Computed values

FeScC (space group #65) was studied in r²SCAN, where its volume equals 12.8 Å³ per atom.

ZrSc (space group #12) was studied in r²SCAN, where its volume equals 23.9 Å³ per atom.